Simulation summary

We ran DFT (LDA) on the (11-20) face of AgGaO2 [P3m1, #156] (7.7 Å thick layer) and found that its E_surf is 0.1 J m⁻².
When Hf(Lu) in LaLuO3 [P3m1, #156] (1 out of 6) is calculated with DFT-PBE, the unit-cell edge length a is 3.760 Å, the unit-cell parameter c is 6.008 Å, the doped-site bond distance d_avg, averaged over the 4 nearest neighbours is 2.035 Å and the lattice volume change on a per-atom basis is -0.026 %.
We ran DFT-r2SCAN on the (11-20) face of Ga2AlP2As [P3m1, #156] (3.9 Å thick layer) and found that its average nearest-neighbor distance ⟨dNN⟩ is 2.305 Å, its slab thickness between the outermost nuclei is 2.558 Å and its smallest interatomic separation is 2.281 Å.
We ran HSE06@PBE on the (11-20) face of Zn2SSe [R3m, #160] (5.8 Å thick layer) and found that its computed smallest valence-to-conduction band gap at the same k-point is 3.271 eV.
We ran DFT-PBE on Sc2InAlN4 [P3m1, #156] and found that its unit-cell edge length a is 3.464 Å, its unit-cell parameter c is 10.68 Å, its ρ is 4.305 g cm⁻³, its average nearest-neighbor distance ⟨dNN⟩ is 2.038 Å and its smallest interatomic separation is 1.875 Å.
We ran vdW-DF-C09 on neutral Al(Cu) in fluorite-type Al2Cu (Al-rich limit, 24-atom supercell) (remark: doubtful: it includes the strain energy of another functional's geometry) and found that its E_f is 0.9 eV.
When the (100) face of GaAl4As5 [Imm2, #44] (8.0 Å thick layer) is calculated with DFT-PBE, the EA is 4.1 eV.
When Cl(Se) (site 2 of 3) in Ga4TeSe3 [P3m1, #156] (dopant: Cl, 8.33%) is calculated with PBE+D3(BJ), the unit-cell edge length a is 3.872 Å, the unit-cell parameter c is 16.08 Å, the doped-site bond distance d_avg, averaged over the 3 nearest neighbours is 2.593 Å and the lattice volume change on a per-atom basis is 0.787 %.
When CdZn3S2Te2 [Cmm2] is calculated with PET-OMAD-S (machine-learned potential), the atomic volume is 25 Å^3/atom.
When the (10-10) face of GaSc2N3 [P-3m1, #164] (10.9 Å thick layer) is calculated with HSEsol, the VBM depth below vacuum is 5.0 eV.
We ran SevenNet-l3i5 (machine-learned potential) on AuPt [P4/mmm] and found that its atomic volume is 17 Å^3/atom.
When Bi substituting for Ti (site 2 of 2) in HfZrTi2N4 [I-4m2] (1 in 8) is calculated with DFT-r2SCAN, the density of states within about 0.4 eV of the Fermi energy is 0.387 states/eV per atom.